First-principles data

formula	space group	case	method	remark	result
triclinic calcium pyrovanadate	P1̄	(001)-oriented surface, slab: large	the study of adsorption in HSE06+D4 (starting from r2SCAN's structures)	-	E_ads of H₂O (HSE06+D4) -0.86 eV
VO	Pmmn	(010) surface	the study of adsorption in HSE06+D4 (starting from r2SCAN's structures)	-	E_ads of H₂O (HSE06+D4) -0.70 eV; E_ads of NH₃ (HSE06+D4) -0.83 eV; adsorption energy of H₂O relative to that of NH₃ at the HSE06-D4 level 0.14 eV
brannerite cadmium metavanadate	-	(101̄)-oriented surface	the study of adsorption in HSE06+D4 (starting from r2SCAN's structures)	-	E_ads of H₂O (HSE06+D4) -0.68 eV; E_ads of NH₃ (HSE06+D4) -0.95 eV; adsorption energy of H₂O relative to that of NH₃ at the HSE06-D4 level 0.27 eV
orthorhombic ruthenium diboride	-	(110)-oriented surface, slab: large	the study of adsorption in HSE06+D4 (starting from r2SCAN's structures)	-	E_ads of H₂O (HSE06+D4) -0.76 eV; E_ads of NH₃ (HSE06+D4) -1.57 eV; adsorption energy of H₂O relative to that of NH₃ at the HSE06-D4 level 0.81 eV
tetragonal Mg₃NiO₄	I4/mmm	(100)-oriented surface	the study of adsorption in HSE06+D4 (starting from r2SCAN's structures)	-	E_ads of H₂O (HSE06+D4) -0.62 eV; E_ads of NH₃ (HSE06+D4) -0.64 eV; adsorption energy of H₂O relative to that of NH₃ at the HSE06-D4 level 0.03 eV
delafossite CuRhO2	R-3m	(01-12) surface	the study of adsorption in HSE06+D4 (starting from r2SCAN's structures)	-	E_ads of H₂O (HSE06+D4) -1.20 eV; E_ads of NH₃ (HSE06+D4) -1.71 eV; adsorption energy of H₂O relative to that of NH₃ at the HSE06-D4 level 0.50 eV
CGaTa₂ MAX phase	-	(0001)-oriented surface	the study of adsorption in HSE06+D4 (starting from r2SCAN's structures)	on one of two sides that nearly tie	E_ads of H₂O (HSE06+D4) -0.82 eV
CaAgAsO4	Cmcm	(010) surface	the study of adsorption in HSE06+D4 (starting from r2SCAN's structures)	-	E_ads of H₂O (HSE06+D4) -1.06 eV; E_ads of NH₃ (HSE06+D4) -1.00 eV; adsorption energy of H₂O relative to that of NH₃ at the HSE06-D4 level -0.06 eV
rhombohedral Cu₂FeS₈Sn₃	R3̄m	(101̄1)-oriented surface, slab: large	the study of adsorption in HSE06+D4 (starting from r2SCAN+rVV10's structures)	-	E_ads of H₂O (HSE06+D4) -0.49 eV
monoclinic CoNbO₄	C2/m	(001)-oriented surface	the study of adsorption in HSE06+D4 (starting from r2SCAN's structures)	-	E_ads of H₂O (HSE06+D4) -1.15 eV; E_ads of NH₃ (HSE06+D4) -1.59 eV; adsorption energy of H₂O relative to that of NH₃ at the HSE06-D4 level 0.45 eV
cubic Ca₆O₈Zr	Fm3̄m	(211)-oriented surface	the study of adsorption in HSE06+D4 (starting from r2SCAN's structures)	-	E_ads of H₂O (HSE06+D4) -1.25 eV; E_ads of NH₃ (HSE06+D4) -1.30 eV; adsorption energy of H₂O relative to that of NH₃ at the HSE06-D4 level 0.05 eV
orthorhombic BiScSe₃	Pnma	(001)-oriented surface	the study of adsorption in HSE06+D4 (starting from r2SCAN+rVV10's structures)	-	E_ads of H₂O (HSE06+D4) -0.53 eV